crystal  case  functional  remark  ΔE_B(Hf 4f7/2) relative to the substrate line [eV]  initial-state term of ΔE_B(Hf 4f7/2) relative to the substrate line [eV]  final-state (screening) contribution to the Hf 4f7/2 binding energy shift from the substrate line [eV]
pristine (001) facet of m-HfO2  surface Hf atom (bonded to 5 O, and to O of the adsorbate; 0.8 Å below the adsorbate-free surface's top heavy atom) beside intact adsorbed MeOH, coverage 0.95 × 10¹⁴ cm⁻²  r2SCAN ΔSCF on r2SCAN+rVV10 geometries  its lab check passed, but had no case like this; the surface is metastable, as it has a lower form; at best metastable, as a reacted form is lower; less sure for a transition metal in a compound  0.11  -0.06  0.17